Simulation summary

## Li4SeO5 (I4)
r2SCAN meta-GGA results
density: 3.52 g/cm³
energy above competing phases: 30 meV/atom
cohesive energy: 4.01 eV/atom

## ZnBeHf (Immm)
r2SCAN+rVV10 results
density: 9.52 g/cm³
energy above competing phases: 48 meV/atom
cohesive energy: 4.30 eV/atom
states at Fermi level: 0.49 per eV per atom

## NiU2P2 (P6_3/mmc)
r2SCAN meta-GGA results
density: 10.30 g/cm³
cohesive energy: 5.59 eV/atom
states at Fermi level: 0.438 per eV per atom

## TmPdGa (Pnma)
DFT (PBE) results
density: 9.90 g/cm³
energy above competing phases: -51 meV/atom
states at Fermi level: 0.54 per eV per atom

## M'-yttrium tantalate (P2/c)
r2SCAN meta-GGA results
density: 7.53 g/cm³
energy above competing phases: -67 meV/atom
cohesive energy: 7.47 eV/atom
measured: YTaO4 (M' monoclinic, P2/c): density = 7.55 g/cm³ (lightly doped phosphor)

## Dy2SeSCl2 (Pmm2)
vdW-DF3-opt2 results
density: 5.17 g/cm³
energy above competing phases: 46 meV/atom

## Zn2AuMn (Fm-3m)
r2SCAN meta-GGA results
density: 10.67 g/cm³
energy above competing phases: 36 meV/atom
cohesive energy: 2.59 eV/atom
states at Fermi level: 0.28 per eV per atom

## Ni4DyB (P6/mmm)
DFT (PBE) results
density: 9.07 g/cm³
energy above competing phases: -34 meV/atom
states at Fermi level: 0.40 per eV per atom